According to DFT-PBEsol, Li6AsO5Cl (F-43m) has a calculated E_g of 3.79 eV.
According to HSE06@PBE, 3R-MoS2 (R3m) (+1.5% shear strain between [0001] and [11-20]) has a calculated E_g of 1.24 eV.